Simulation summary

- ZrC (zirconium(IV) carbide) (space group Fm-3m), interstitial Ir diffusion: PBEsol on r2SCAN geometries (remark: not checked against measurements) barrier to long-range 3D migration 1.76 eV, dissolution energy of Ir at the rate-limiting saddle point (reference: bulk iridium) 8.76 eV, E_int − E_min, with E_int for the true interstitial and E_min for the lowest-energy form, on a host site 0.96 eV, diffusion barrier between interstitial sites, excluding paths that rest on a host atom's site 0.80 eV
- the gas-phase dissociative ionization e⁻ + AsH(OiPr)2 → AsH(OiPr) + OiPr⁺ (rearranged) + 2 e⁻: r2SCAN-D4//ωB97X-D3(BJ) (remark: not checked against measurements) thermodynamic energy threshold E_thr at 0 K 8.63 eV
- In-Ga-O in the amorphous phase (In:Ga at. ratio 1:2), O atom (bonded to 3 In and 1 Ga; 3.18 Å from the defect) at an O vacancy with one H 4.3 Å away (charge +1; as H on metal; the missing O was bonded to 1 In and 2 Ga; the metals nearest to the vacant site are Ga at 1.9 Å, In at 2.0 Å, Ga at 2.3 Å, In at 2.9 Å and Ga at 3.5 Å): LAK on r2SCAN geometries (remark: such values missed their lab check; a learned potential made the glass) ¹⁷O quadrupolar coupling constant C_Q 2.97 MHz
- (0001) face of beta-Si3N4 carrying 6.0 OH and 6.0 NH groups per square nanometer, etch step (*N)2Si(OH)2 + H2O(g) + H2O(g) → (*N)Si(OH)3 + *NH + H2O(g) (H2O breaking the Si-N back bond, with a second H2O as the proton's relay; once the site has reacted with 1 H2O; the site also has a dative bond to *NH2), A_cell = 1.50 nm²: r2SCAN+rVV10 (remark: this method missed its lab check on barriers; a higher saddle may lie on the way; includes the relief of any strain from the step before; the saddle covers only part of the step; the surface is metastable, as it has a lower form) activation barrier relative to the adsorbed reactants 1.29 eV, ΔE‡ measured from the separated reactants -0.03 eV, reverse barrier from the adsorbed products 0.41 eV
- HfO2(-111) (monoclinic, clean surface), C atom (bonded to O and Co, and to O of the surface) of intact adsorbed dicobalt hexacarbonyl tert-butylacetylene, areal coverage of 0.76 per square nanometer: r2SCAN ΔSCF on r2SCAN+rVV10 geometries (remark: its lab check passed, but had no case like this; at best metastable, as a reacted form is lower; less sure, as electrons probably drifted into a level that the hole pulls down) C 1s core-level binding energy (CLBE, from the surface's pre-adsorption vacuum level, aligned to one measured peak) 292.28 eV
- ZB gallium monoarsenide, complex formed by substitutional B on the Ga site and a Ga-on-As antisite defect (B(Ga)–Ga(As)), charge -1, spin 1/2, about Cs symmetry, nucleus: Ga with 1 B at 2.12 Å and 3 Ga at 2.43 to 2.54 Å, part of the defect and with the most spin: HSE N↑ − N↓ in the atom's Voronoi cell 0.221 electrons, local s-channel spin population (PAW-sphere projection) 0.002 electrons, local p-channel spin population (PAW-sphere projection) 0.176 electrons, Nd↑ − Nd↓ in the atom's PAW sphere 0.015 electrons
- BN (boron nitride) (space group F-43m), complex formed by substitutional Be on the B site and substitutional C on the N site (Be(B)–C(N)), charge -1, spin 1/2, about C3v symmetry, nucleus: B with 4 N at 1.55 to 1.57 Å, 3.83 Å from the atom with the most spin, mean of 3 alike: HSE (remark: in a test radical the isotropic part was over 25% off the all-electron value) isotropic ¹¹B hyperfine coupling constant 3.27 MHz, dipolar hyperfine coupling T of ¹¹B (A∥ = a_iso + 2T) 0.99 MHz
- Si-Si oxidation in the SiF3-SiH(SiH3)2 silicon cluster model by H2O2(aq), microsolvated by 3 additional H2O, c(etchant) = 1 mol/L, oxidation in multiple steps: ωB97M-V/SMD//B3LYP-D4 (remark: this method missed its lab check) Gibbs free energy of the reactant complex relative to the separated reactants at 25 °C 27.7 kJ/mol, free energy of TS1 (Si–O formation with H transfer) relative to the isolated reactants at 25 °C 35.4 kJ/mol, ΔG of the adduct intermediate with respect to the separate reactants at 25 °C 29.2 kJ/mol, Gibbs free energy of TS2 (Si–O formation, Si–Si and O–O cleavage, H transfer) relative to the separated reactants at 25 °C 59.2 kJ/mol, Gibbs free energy of the product complex relative to the separated reactants at 25 °C -501.7 kJ/mol
- monoclinic ZrO2 (space group P21/c), La on Zr's site next to interstitial F, in its lowest form at each charge: r²SCAN (remark: not checked against measurements) relaxation volume in charge state -2 with the Fermi level at the valence band maximum 18.5 Å3, relaxation volume at charge -2, Fermi level at the bottom of the conduction band 18.2 Å3, biaxial strain coefficient of the formation energy ((001) plane, tensile strain positive) in charge state -2, Fermi energy at the valence-band maximum -225 meV/%, strain derivative of the defect formation energy under uniaxial tension along [100], charge state -2, Fermi level at the VBM -123 meV/%
- initially bare Si(100), with buckled dimers (p(2×2)), after adding 16.9 F per nm², one impact of a neutral 25 eV Ar atom, incident along the normal, aimed at a point 0.1 Å from the highest Si atom, on a line that passes 1.43 Å from F 0.7 Å above the top and 1.53 Å from F 0.7 Å above the top, slab at 0 K: r²SCAN (remark: not checked against measurements; one trajectory, not a mean) reaction energy for initial slab + free projectile → relaxed slab + outgoing species at rest 4.37 eV
- solid Yb(hmds)2(tmeda), C2/c molecular crystal with 2 formula units in the primitive unit cell: PBE0-D4//rev-vdW-DF2 (remark: the same calculation in rev-vdW-DF2 missed its lab check on differences between like compounds) static sublimation energy without vibrational contributions 139.0 kJ/mol, approximate solid-to-gas enthalpy change at 298 K (static energy change − 2RT) 134.0 kJ/mol, D4 dispersion contribution to the static sublimation energy 145.1 kJ/mol
- gas-phase protolysis Ir(acac)(cod) + (CH3)3CNH2 → Ir((CH3)3CNH)(cod) + Hacac, Hacac: acetylacetone (enol), acac: acetylacetonate, cod: 1,5-cyclooctadiene: collision-limit rate theory on ωB97M-V//ωB97X-D3(BJ) (remark: this method missed its lab check on rates; no saddle was found, and the real rate may be far lower) upper limit to log10 of the reaction efficiency k/k_coll at 100 °C (high-pressure limit) -20.4, upper limit to log10 of the reaction efficiency k/k_coll at 200 °C (high-pressure limit) -16.0, upper limit to log10 of the reaction efficiency k/k_coll at 300 °C (high-pressure limit) -13.1, upper limit to log10 of the reaction efficiency k/k_coll at 400 °C (high-pressure limit) -11.1